[derived from Berry phases for the Born charges (r2SCAN+U)] Sr4CrV3O12 [Cmmm]: largest principal Born charge of V = 11.05 e